Sr2Ag2Au (C2/m) by r²SCAN → ε2 at 0.5 eV excluding the intraband (Drude) term 61, ε2 at 0.75 eV excluding the intraband (Drude) term 39, ε2 at 1 eV excluding the intraband (Drude) term 28, ε2 at 1.25 eV excluding the intraband (Drude) term 20, ε2 at 1.5 eV excluding the intraband (Drude) term 14, ε2 at 2 eV excluding the intraband (Drude) term 11
Ag3Sc(PO4)2 (C2/m, No. 12) by r²SCAN → calculated direct-gap volume deformation potential aV -2.96 eV, bulk modulus B 83.0 GPa